Calculated properties

PET-OMAD-S (machine-learned potential) run on Mg2GeZnS4 (P4mm) (remark: without LO-TO splitting) finished: ω_max(Γ) = 285 cm⁻¹
LAK run on GeSi9 (Cm) (remark: doubtful: it includes the strain energy of another functional's geometry) finished: ΔEf = 0.01 eV atom⁻¹
HSE06@PBE run on tin(II) sulfide (SnS), isolated sheet finished: valence band maximum below the vacuum level = 4.67 eV
HSEsol run on lead strontium tin selenide PbSrSn2Se6 (Imm2) finished: computed Eg (direct) = 0.565 eV
PET-MAD-S 1.6 (machine-learned potential) run on HgPbSeTe (R3m) finished: minimum optical phonon frequency ω_min at the Γ point (imaginary modes negative) = 42.52 cm⁻¹
PBE run on ScTaB4 (Pmmm) finished: electronic density of states near the Fermi level (within about 0.2 eV) = 0.115 states/eV per atom
Stillinger-Weber (force field) run on Zn2SeTe (P3m1), pressure: 6 GPa finished: mean atomic volume = 24.0 Å³/atom
r2SCAN run on cubic perovskite KSnI3 (Pm-3m) finished: cell parameter a = 6.217 Å, density ρ = 3.721 g/cm3, nearest-neighbor distance averaged over all atoms = 3.366 Å, shortest bond length from I to its first coordination sphere = 3.109 Å, longest I–neighbour distance in the first coordination sphere = 3.109 Å